Calculated properties

## BaSr₂In₆O₁₂ (space group No. 174)
r2SCAN results
root-mean-square displacement of barium along the c axis at 298 K: 0.092 Å
root mean square atomic displacement (Ba, ⊥ c, 298 K): 0.103 Å
root-mean-square displacement of strontium along the c axis at 298 K: 0.064 Å
root mean square atomic displacement (Sr, ⊥ c, 298 K): 0.078 Å
root-mean-square displacement of indium along the c axis at 298 K: 0.062 Å
root mean square atomic displacement (In, ⊥ c, 298 K): 0.067 Å

## Cu₂FeF₆ (space group No. 14), absolute temperature 300 K
r²SCAN+U results
50% quantile of the κ_L-weighted phonon frequency distribution: 55 1/cm
90% quantile of the κ_L-weighted phonon frequency distribution: 157 1/cm

## Hg₂CdSe₂S (space group No. 36), electron transport
HSE06 + SOC results
900 K Seebeck coefficient when doped to 1e+18 carriers per cubic centimeter: -264 μV/K
900 K Seebeck coefficient when doped to 1e+19 carriers per cubic centimeter: -135 μV/K

## ordered Mg₀.₇₅Zn₀.₂₅O (space group No. 166)
r2SCAN results
remark: without LO-TO splitting
highest optical phonon frequency at Γ: 670 1/cm

## KNaEuNbO5 (space group P4/nmm), at 300 K
r2SCAN results
wavenumber below which modes carry 50% of the heat in a polycrystal with 100 nm grains: 63 1/cm
wavenumber below which modes carry 90% of the heat in a polycrystal with 100 nm grains: 344 1/cm

## LaTa3O9 (space group P21/m), holes
r²SCAN + SOC results
remark: The holes are so heavy that they may hop rather than move in bands, which the calculation assumes
300 K Seebeck coefficient when doped to 1e+18 carriers per cubic centimeter: 746 μV/K
300 K Seebeck coefficient when doped to 1e+19 carriers per cubic centimeter: 547 μV/K
300 K Seebeck coefficient when doped to 1e+20 carriers per cubic centimeter: 349 μV/K
300 K Seebeck coefficient when doped to 1e+21 carriers per cubic centimeter: 157 μV/K

## RbAg₃S₂ (space group No. 12)
r²SCAN + SOC results
remark: The undoped crystal's own electrons and holes change the coefficient by 10 μV/K or more up to 10¹⁸ per cm³ at 600 K and up to 10¹⁹ at 900 K, and the second set's often at heavier doping and lower temperature too. Those values, of which some even have their sign reversed, hang on the gap, and on giving electrons and holes the same relaxation time. r2SCAN usually makes a gap too narrow. HSE06 gives these bands a gap of 1.15 eV
300 K conductivity-to-relaxation-time ratio (undoped): 2.6e-05 ×10¹⁸ per Ω m s
600 K conductivity-to-relaxation-time ratio (undoped): 0.020 ×10¹⁸ per Ω m s
900 K conductivity-to-relaxation-time ratio (undoped): 0.22 ×10¹⁸ per Ω m s

## disilver sulfide (space group No. 63)
r2SCAN results
highest lattice vibrational frequency: 310 1/cm
highest longitudinal-optic mode frequency at the Brillouin zone centre: 302 1/cm
⟨ω_ph⟩: 124 1/cm
Debye temperature θ_D from the average phonon frequency: 239 K
largest phonon band gap: 88 1/cm
zero-point energy: 23.1 meV atom⁻¹
measured: Ag2S (α, monoclinic, P21/c): Debye temperature = 70 K

## RhAsS (space group No. 29)
HSE06 + SOC results
Seebeck coefficient α at 900 K without doping: 320 μV/K

## dipalladium silicide (space group No. 189), p-type conduction
HSE06 + SOC results
highest power factor normalised by the relaxation time at 300 K: 1.4 ×10¹⁰ W/(m K² s)
highest power factor normalised by the relaxation time at 600 K: 5.3 ×10¹⁰ W/(m K² s)
highest power factor normalised by the relaxation time at 900 K: 11 ×10¹⁰ W/(m K² s)

## CaLaBiTe (space group No. 160), p-type conduction
HSE06 + SOC results
900 K Seebeck coefficient when doped to 1e+18 carriers per cubic centimeter: -89 μV/K
900 K Seebeck coefficient when doped to 1e+19 carriers per cubic centimeter: -42 μV/K
900 K Seebeck coefficient when doped to 1e+20 carriers per cubic centimeter: 144 μV/K
900 K Seebeck coefficient when doped to 1e+21 carriers per cubic centimeter: 67 μV/K

## Ca8Bi3Sb3 (space group C2)
r²SCAN+rVV10 results
avg. on-site spring constant k of Ca: 56 N/m
avg. on-site spring constant k of Bi: 64 N/m
avg. on-site spring constant k of Sb: 70 N/m